When PaRu3Ga2 [P-3m1] is calculated with r2SCAN meta-GGA, the (ρλ)_max (worst transport axis) is 17.0 ×10⁻¹⁶ Ω m².

We ran r2SCAN meta-GGA on Al3Au3Sr [Pmmn] and found that its shear modulus of elasticity is 34.6 GPa, its elastic modulus (E) is 92.5 GPa, its Poisson's ratio σ is 0.34, its mass per unit volume is 9.15 g/cc, its bulk modulus B is 92.4 GPa and its universal elastic anisotropy index is 0.88.

We ran r2SCAN+rVV10 on ThLaN2I [P21/m] and found that its lanthanum electric field gradient (Vzz) is 14.9 ×10²¹ V/m², its EFG asymmetry (La) is 0.20, its magnitude of CQ(La) is 74.4 MHz, its position of the highest-frequency peak in the lanthanum NQR spectrum is 15.9 MHz, its thorium electric field gradient (Vzz) is 45.1 ×10²¹ V/m² and its EFG asymmetry (Th) is 0.08.

We ran r2SCAN meta-GGA on In2AsSe [R-3m] and found that its ε1 at 633 nm is 8.6 and its imaginary relative permittivity (2nk) at 633 nm is 6.0.

We ran r2SCAN meta-GGA on the 121Sb Mössbauer spectrum of Pd2Pt7GaSb2 [Cmmm] and found that its antimony isomer shift referenced to InSb is -0.36 mm/s, its e²qQ for Sb is -2.50 mm/s, its antimony electric field gradient (Vzz) is 5.70 ×10²¹ V/m² and its EFG asymmetry (Sb) is 0.27.

When La2Ti3O9 [I23] is calculated with r2SCAN meta-GGA, the conduction-band effective mass is 0.82 m_0.

When AgYSeS [Cmm2] is calculated with r2SCAN meta-GGA, the ⟨V_Bader⟩(Ag) is 20.6 Å3, the ⟨V_Bader⟩(Y) is 14.7 Å3, the ⟨V_Bader⟩(Se) is 30.1 Å3 and the ⟨V_Bader⟩(S) is 27.3 Å3.

When La2H2I3Cl [P3m1] is calculated with r2SCAN+rVV10 shifted to the HSE06 gap, the direct absorption onset at α = 1 μm⁻¹ is 4.34 eV, the calculated absorption onset relative to the band gap is 0.18 eV, the direct absorption onset at α = 10 μm⁻¹ is 4.55 eV, the α_direct at λ = 589 nm is 0.00 per μm and the η_max of an ideal 0.5 μm thick solar cell (direct transitions only) is 0.0 %.

When La2PS [P4/mmm] is calculated with r2SCAN+rVV10, the V/N is 26.4 Å³/atom.

When ZnPd4Sr2Sb3 [P-4m2] is calculated with r2SCAN meta-GGA, the magnitude of CQ(Zn) is 10.3 MHz and the position of the highest-frequency peak in the zinc NQR spectrum is 3.08 MHz.

We ran r2SCAN meta-GGA on YB2C2 [I4/mcm] and found that its first-neighbor distance r(B–C) is 1.51 Å and its first-neighbor distance r(Y–C) is 2.69 Å.

When Rb2CeNp2S6 [C2/m] is calculated with r2SCAN+rVV10, the Nv at 300 K is 6.7e+20 cm^-3, the separation of the two highest valence bands in the VBM spin channel is 0.00 eV and the energy separation between the spin-up and spin-down valence-band maxima is 1.72 eV.